Simulation summary

| Formula | System | Method | Remark | log10(k/s⁻¹) from the adsorbed state at 250 °C |
|---|---|---|---|---|
| amorphous TiO2 with 4.1 OH per nm² | reaction O-H* + Hf(NMe2)4 → O-Hf(NMe2)3* + HNMe2 (Hf(NMe2)4 = tetrakis(dimethylamido)hafnium) at a full inhibitor layer of butylphosphonic acid (bound by BuPO3H2 + OH* → PC4H10O3* + H2O; 3.4 per nm²), less one molecule per cell,, 1.46 nm² cell, gas at 10 Pa | transition-state theory on optB88-vdW//r2SCAN+rVV10 | not checked against measurements; an unconfirmed saddle; one patch of a glass that a learned potential made; the reference layer relaxed to a lower form; with estimated vibrations | 3.2 |
| a-SiO₂ with an OH site density of 4.1 sites/nm² | reaction [C11H19O2]* + Hf(NMe2)4 → NMe2* + [C11H19O2]Hf(NMe2)3 (Hf(NMe2)4 = tetrakis(dimethylamido)hafnium) at a full inhibitor layer of 2,2,6,6-tetramethyl-3,5-heptanedione (enol) (bound by Hthd + OH* → C11H19O2* + H2O; 1.4 per nm²), 10 Pa gas pressure, 1.45 nm² cell | transition-state theory on optB88-vdW//r2SCAN+rVV10 | not checked against measurements; a higher saddle may lie on the way; one patch of a glass that a learned potential made; the reference layer relaxed to a lower form; the slab has a lower form; with estimated vibrations | -21.7 |